Calculated properties

According to r2SCAN meta-GGA, Y$_5$Ir$_2$Pb [I4/mcm, No. 140] has a minimum yttrium–iridium bond distance d$_{min}$ of 2.86 Å and a minimum yttrium–lead bond distance d$_{min}$ of 3.34 Å.

According to r²SCAN+U, CaCu$_3$MnRu$_3$O$_{12}$ [R$\bar{3}$, No. 148] has a Ca-3d N(E$_F$) per eV per Ca atom of 0.037, a Cu-3d N(E$_F$) per eV per Cu atom of 0.041, a Mn-3d N(E$_F$) per eV per Mn atom of 0.46, a Ru-4d N(E$_F$) per eV per Ru atom of 1.16 and an O-2p N(E$_F$) per eV per O atom of 0.18.

According to r²SCAN+U shifted to the HSE06 gap, MgMnGe$_2$O$_6$ [C2/c, No. 15] has a zero-frequency electronic refractive index of 1.82, a high-frequency dielectric constant ε$_∞$ of 3.31, a refractive index at 589 nm of 1.85, a static electronic birefringence of 0.032, a birefringence value (Δn) at λ = 589 nm of 0.033 and a V-number of 33.

According to r²SCAN+rVV10, Ag$_2$SeBr$_5$ [Cmcm, No. 63] has a VLT (10 nm film) of 64 %, a hyperbolic window width of 1.57 eV and an average interband ε₂ between 800 and 2500 nm of 0.18.

According to r2SCAN meta-GGA, Ta$_2$MnB$_2$ [Immm, No. 71] has an imaginary part of the dielectric constant due to interband transitions at 3 eV of 14 and an imaginary part of the dielectric constant due to interband transitions at 5 eV of 12.

According to r2SCAN meta-GGA, Eu3Ta2N6 [I4/mmm] has a minimum tantalum–nitrogen bond distance d$_{min}$ of 1.90 Å and a minimum europium–nitrogen bond distance d$_{min}$ of 2.41 Å.

At the r²SCAN+SOC level, BaPb(BO3)2 [R-3] shows a valence-band spin splitting Δ$_v$ of 0.00 meV, a linear-in-k valence-band spin-splitting parameter of 0.00 eV Å, a conduction band spin-splitting energy of 0.00 meV and a CB spin-splitting coefficient α of 0.00 eV Å.

At the r2SCAN meta-GGA level, Ca$_2$Ga$_3$Ge [Cm, No. 8] shows an imaginary part of the dielectric constant due to interband transitions at 3 eV of 18 and an imaginary part of the dielectric constant due to interband transitions at 5 eV of 5.0.

At the HSE06 hybrid DFT level, PdAlF$_6$ [P$\bar{1}$, No. 2] shows a largest sphere-integrated Pd moment magnitude of 0.65 μB.

According to r²SCAN+rVV10 shifted to the HSE06 gap, Rb$_2$BaThSe$_4$ [P2/m, No. 10] has a n (λ = 589 nm, E at 35° to c) of 2.22, a refractive index at 589 nm for light polarized along b of 2.36 and a n (λ = 589 nm, E at 17° to a) of 2.38.

According to r2SCAN meta-GGA, CaPaWO$_6$ [P$\bar{3}$1c, No. 163] has a volume per atom of 14.2 Å³ per atom.

According to r²SCAN+U, Sr$_2$SnVO$_6$ [P2$_1$/c, No. 14] has a V$_{zz}$(Sr) of -3.44 ×10²¹ V/m², an asymmetry parameter of the electric field gradient at Sr of 0.38, a Sr quadrupolar coupling constant C$_Q$ (absolute value) of 25.3 MHz, a max. NQR freq. (Sr) of 4.18 MHz, a V$_{zz}$(Sn) of 8.15 ×10²¹ V/m² and an asymmetry parameter of the electric field gradient at Sn of 0.23.